Simulation summary

crystal, space group, case, functional, ionization potential [eV], observed
tetragonal SrH4N2 (1 1 0) surface, I41/amd, 7.7-Å-thick slab, DFT (r2SCAN), 4.5, -
tetragonal AgBO2 (1 1 0) surface, I-42d, 4.9-Å-thick slab, DFT-PBEsol, 5.5, -
rock-salt GaN (1 1 0) surface, Fm-3m, 7.5-Å-thick slab, hybrid DFT (HSE06), 5.1, GaN (P63mc): ionisation energy 7.5 eV (p-type; sum of electron affinity and band gap)
orthorhombic ZrSnS2Se2, Pmn21, "two-dimensional (2D) nanosheet, 2L", HSE06+D3(BJ), 6.7, -
orthorhombic YAlO3 (0 1 0) surface, Pmc21, 11.3-Å-thick slab, DFT (r2SCAN), 6.3, -
SiC, -, two-dimensional (2D) nanosheet, HISS, 5.7, -
orthorhombic ordered In0.2Ga0.8As0.8Sb0.2 (1 0 0) surface, Imm2, 8.3-Å-thick slab, HSE12, 5.3, -
rhombohedral Cs2K2CdP2 (11-20) surface, R-3m, 5.8-Å-thick slab, hybrid DFT (HSE06), 2.3, -